Computed values

| Formula | Case | Functional | Remark | Result |
|---|---|---|---|---|
| shorted BaTiO3 FeCAP (P4mm phase, (001) orientation) with RuO2-terminated SrRuO3(001) on both sides | 21 cation planes thick, ending in BaO, cubic perovskite SrRuO3 strained to fit the film, abrupt single-domain model, planes counted from the interface that the polarization points away from | r2SCAN+rVV10 | not checked against measurements | Fermi-level density of states of cation layer 19 0.00085 per eV per cation; Fermi-level density of states of cation layer 20 0.052 per eV per cation; Fermi-level density of states of cation layer 21 0.025 per eV per cation |
| short-circuited Pt(001)/BaTiO3(001)/Pt(001) capacitor with a tetragonal P4mm film | 25 cation planes thick, ending in TiO2, fcc Pt strained to fit the film, abrupt single-domain model, planes counted from the interface that the polarization points away from | r2SCAN+rVV10 | not checked against measurements | Fermi-level density of states of cation layer 19 0.063 per eV per cation; Fermi-level density of states of cation layer 20 0.0013 per eV per cation; Fermi-level density of states of cation layer 21 0.15 per eV per cation; Fermi-level density of states of cation layer 22 0.0027 per eV per cation; Fermi-level density of states of cation layer 23 0.27 per eV per cation; Fermi-level density of states of cation layer 24 0.015 per eV per cation |